First-principles data

Q: What does harmonic transition-state theory on rev-vdW-DF2 give for the reaction HCOOH* → COOH* + H* on Mo(110) precovered with 5.3 Br per nm² (1.12 nm² cell) (remark: this method missed its lab check on clean surfaces' barriers; the layer rearranges into a higher form than its reference, and a lower one may exist; the barrier may be too high, as the path starts above the reactants' lowest state)?
A: The base-10 logarithm of the forward reaction rate constant in s⁻¹ at 200 °C is 10.4, the base-10 logarithm of the forward reaction rate constant in s⁻¹ at 300 °C is 11.0, the base-10 logarithm of the forward reaction rate constant in s⁻¹ at 400 °C is 11.4 and the log10 of the backward rate constant in site⁻¹ s⁻¹ at 300 °C and unit coverages is 4.3.

Task: estimate the r²SCAN result for an O atom (bonded to 4 In at 2.11 to 2.60 Å) in amorphous indium-gallium oxide (3:1 In:Ga) (quenched, defect-free, sample ID 2) (remark: such values missed their lab check; a learned potential made the glass).
Answer: oxygen-17 quadrupolar coupling C_Q 2.58 MHz and EFG asymmetry parameter η 0.44

Task: estimate the GGA-PBEsol result for LaCu₄P₃ in P4/nmm (r2SCAN-relaxed structure).
Answer: ⟨vF⟩ 5.95 ×10⁵ m/s

Task: estimate the r2SCAN+rVV10 result for Zn/V co-substituted wurtzite AlN with cation-site fractions of 4.17% Zn and 2.08% V (no applied stress, one quasirandom Al₄₅Zn₂VN₄₈ supercell, lowest-energy route found for polarity inversion of 48 f.u., path unconstrained) (remark: not checked against measurements).
Answer: energy barrier for polarization reversal 90.7 meV per formula unit

Task: estimate the rev-vdW-DF2 result for SiH₄ on Ir(111) with 7.8 preadsorbed Si atoms per nm² (cell cross-section 1.03 nm^2).
Answer: d_Si–H of the adsorbed species 1.49 Å

Task: estimate the LAK ΔSCF on r2SCAN geometries result for a Ta atom (bonded to 5 O at 1.83 to 2.18 Å; 3.3 Å into the amorphous Ta2O5 from the electrode's outer plane) in a stack of amorphous Ta₂O₅ layer between (001)-oriented TiN electrodes with an additional 5.2 oxygen atoms per square nanometre (remark: atoms' shifts narrowly missed their lab check; one small model of the interface; a final state screened by an electron from the metal, up to 1 eV under the poorly screened one; the oxide's binding energies are probably too high).
Answer: Ta 4f chemical shift with respect to TaF₅ vapour (solid's binding energy from the Fermi level, vapour's from the vacuum level) -10.01 eV

Q: What does HSE06 on r2SCAN+rVV10 geometries give for a free-standing (100) slab of monoclinic (P21/c) HfO₂ with 6 cation layers (adsorbate: O as peroxide, atoms added per face per cell: 1, cell area: 27 Å²) (remark: not checked against measurements)?
A: The γ_surf (mean of both faces, relative to the crystal and free O2 at 0 K) is 2.20 J/m², the ΔE vs. bulk m-phase (P21/c) and free O₂ at 0 K is 622.9 meV per cation, the energy of the peroxide-bearing film minus that of the bare film and the O₂ consumed, per added O is 0.644 eV, the absolute vacuum-level difference between the two surfaces is 0.96 eV and the ΔIP vs. bare film (bulk VBM reference, mean of both surfaces) is 0.71 eV.

Task: estimate the ωB97M-V/SMD//B3LYP-D4 with no outer waters result for the aqueous equilibrium [In(H2O)6]³⁺ + C4H5NO4²⁻ ⇌ [In(C4H5NO4)(H2O)3]⁺ + 3 H2O (ligand, in any protonation state: L-aspartate) (remark: this method missed its lab check; the method's mean absolute error on like measurements is 8.1 log units).
Answer: common logarithm of the equilibrium binding constant at 25 °C 28.3 and standard reaction Gibbs energy at 25 °C -161.3 kJ mol⁻¹

Q: What does GGA-PBEsol give for the polar Pca2₁ phase of Hf₀.₅Zr₀.₅O₂ with 12.5 cat.% In and 12.5 cat.% Ta (zero stress, one Hf₁₂Zr₁₂In₄Ta₄O₆₄ special quasirandom structure (SQS)) (remark: not checked against measurements)?
A: The a-axis lattice constant is 5.247 Å, the b-axis length is 5.023 Å and the c is 5.059 Å.

Task: estimate the optB88-vdW//r2SCAN+rVV10 result for HfCl4 adsorbed on a full inhibitor layer of bis(dimethylamino)dimethylsilane (bound by SiMe2(NMe2)2 + H* → SiC4H12N* + C2H7N; 1.8 per nm²) on amorphous Al₂O₃ with 7.2×10¹⁴ OH/cm² (simulation cell cross-section 1.11 nm²) (remark: not checked against measurements; includes a rearrangement of the surface; one patch of a glass that a learned potential made; the slab has a lower form).
Answer: molecular E_ads, negative for exothermic adsorption -1.27 eV

Q: What does HSE06 (partly with r2SCAN force constants) + T-matrix and Boltzmann transport give for a C substitutional on O in bixbyite In₂O₃ in Ia-3 (charge state -1, 1 unpaired electron, free-carrier scattering neglected, defect concentration 1 × 10²⁰ cm⁻³) (remark: the same calculation in r2SCAN missed its lab check on dopants that give free carriers; the defect's scattering is probably a little low; leaves out scattering by the defect's spin or reorientation; the change in the bonds probably reaches beyond the atoms calculated)?
A: The lattice thermal conductivity κL at 200 K is 18.6 W/(m K), the lattice thermal conductivity κL at 400 K is 8.60 W/(m K) and the lattice thermal conductivity κL at 600 K is 5.90 W/(m K).

Q: What does r2SCAN+rVV10 give for BF₃(ads) on dehydrated amorphous SiO₂, 1.4 free OH per 100 Å², strained Si exposed (adsorbed as the whole molecule, 0.69 per square nanometre) (remark: one small patch, and a learned potential made the glass; the surface is metastable, as it has a lower form; at best metastable, as a reacted form is lower in r2SCAN+rVV10)?
A: The total Bader charge summed over the adsorbate atoms, net of nuclear charge is -0.07 e and the vacuum energy level shift on adsorption is 0.86 eV.

Task: estimate the r2SCAN+rVV10 with HSE06 band edges result for Ti in an interstitial position in alpha-GeTe (remark: a lower state may be missing; spin-orbit coupling matters here, and is left out; less sure for a partly filled d or f shell; a charge may not be stable; this method missed its lab check).
Answer: ε(4+/3+) − Ev 0.01 eV, Ec − ε(4+/3+) 0.71 eV, ε(3+/2+) − Ev 0.07 eV and Ec − ε(3+/2+) 0.65 eV

Task: estimate the optB86b-vdW result for a Bi₂Se₃ monolayer on a polar α-In₂Se₃ monolayer (cells: 1×1 on 1×1, strained to fit: polar layer, polar-layer dipole: away from Bi₂Se₃, contact side: sixfold (CN = 6)) (remark: not checked against measurements).
Answer: binding energy per area between adjacent layers 22.23 meV Å⁻² and distance from the top atomic plane of the lower layer to the bottom atomic plane of the upper layer 2.690 Å

Q: What does PBEsol ΔSCF on HSE06 geometries give for a Ga atom (bonded to 1 H at 1.75 Å and 3 O at 1.79 to 1.83 Å; bonded to the added H; 0.5 Å into the β-Ga2O3 from the interface) at an O vacancy with added H (charge +1; 1.0 Å into the β-Ga2O3 from the interface) in a stack of amorphous Al2O3 on β-Ga2O3(-201) (remark: atoms' shifts narrowly missed their lab check; one small model of the interface; the glass has partly ordered)?
A: The core-level Ga 2p binding-energy shift (relative to the mean line inside the β-Ga2O3 without the defect) is 0.61 eV, the initial-state part of the Ga 2p shift (relative to the mean line inside the β-Ga2O3 without the defect) is 0.98 eV and the final-state (screening) part of the Ga 2p shift (relative to the mean line inside the β-Ga2O3 without the defect) is -0.37 eV.

Q: What does r2SCAN+rVV10 on rescaled rev-vdW-DF2 geometries give for the Ti_Pd defect 2.3 Å below the Pd(111) surface (remark: the same calculation in rev-vdW-DF2 missed its lab check on pure metals)?
A: The substitution energy of Ti for Pd relative to bulk Ti and bulk Pd is -3.77 eV and the impurity segregation energy, E(this site) − E(same site type 4.5 Å deep) is -0.25 eV.

Task: estimate the rev-vdW-DF2 result for the CH₃C(O)O* + O* → CH₂C(O)O* + OH* step on the (0001) surface of Ru (remark: this method missed its lab check; the barrier may be too low, as DFT didn't follow the whole path).
Answer: activation barrier with respect to the separately adsorbed reactants 1.89 eV

Task: estimate the r2SCAN-D4//PBE0-D3(BJ) result for the gas-phase reaction Zr(NiPr2)(OMe)3 → Zr(OMe)3 + NiPr2 (remark: not checked against measurements).
Answer: ΔH_diss(298 K) of the bond 328.6 kJ mol⁻¹

Task: estimate the r2SCAN-D4//ωB97X-D3(BJ) result for gas-phase negative ion formation via e⁻ + AlOI → AlI⁻ + O (remark: not checked against measurements).
Answer: thermochemical reaction threshold ΔE(0 K) 4.01 eV

Task: estimate the RPBE//rev-vdW-DF2 result for the reaction 3 Rh(C2H4)2Cp(g) + 8 SiH2I2(g) → Rh3Si4(s) + 3 CpH(g) + 4 SiI4(g) + 6 C2H4(g) + 13/2 H2(g) (remark: this method missed its lab check, putting depositions too far uphill).
Answer: ZPE-uncorrected reaction energy (electronic energies only) -4.32 eV, Gibbs reaction energy at 200 °C, all gases at 1 bar each -9.39 eV, Gibbs reaction energy at 300 °C, all gases at 1 bar each -10.37 eV and Gibbs reaction energy at 400 °C, all gases at 1 bar each -11.35 eV

Task: estimate the HISS result for F occupying the oxygen site in amorphous 1:4:1 In-Ga-Zn oxide (O site, d(Ga–O) = 1.90, 1.90, 1.92 Å in the defect-free cell) (remark: a learned potential made the glass; not checked against measurements; one site in one model; may include the glass's own relaxation; includes a lasting rearrangement of the glass).
Answer: Ec − ε(1+/1-) 0.10 eV

Task: estimate the r2SCAN ΔSCF result for a pair made of O in an interstitial position and a P substitutional on Si in β-Si₃N₄ (charge -1, atom: N with 1 P at 1.69 Å and 2 Si at 1.76 to 1.77 Å, 1.7 Å from the defect) (remark: such values missed their lab check).
Answer: nitrogen 1s core-electron binding energy minus its value at the same site in the defect-free lattice 0.09 eV, N 1s core-level shift with respect to the site-averaged pristine bulk value 0.19 eV, initial-state contribution to the N 1s core-level shift relative to the same site in the perfect crystal 0.15 eV and final-state term of the N 1s CLS (referenced to the equivalent site in the defect-free bulk) -0.06 eV

Q: What does r2SCAN+rVV10 give for the reaction Cl* + H* → HCl(g) (recombinative desorption) at the two atoms of one dimer (Si-Cl and Ge-H) on hydrogen-covered Si₀.₇₅Ge₀.₂₅ (001) surface with 2×1 periodicity, apart from the reaction site, with in-plane lattice constrained to silicon (ε = −1.0%) (periodic surface cell, 2.36 nm²) (remark: not checked against measurements; one random arrangement of the alloy)?
A: The net reaction energy to the desorbed, separated products is 2.66 eV.

Task: estimate the r2SCAN+rVV10 result for wurtzite-type Al₀.₆₇Sc₀.₃₃N containing Ge at 6.25% of cation sites and charge-balancing cation vacancies at 2.08% of cation sites (fully relaxed, single Al₂₈Sc₁₆Ge₃N₄₈ SQS, single domain) (remark: not checked against measurements).
Answer: elastic constant C11 294 GPa, elastic constant C12 142 GPa, elastic constant C13 123 GPa, elastic constant C33 202 GPa and elastic constant C44 96 GPa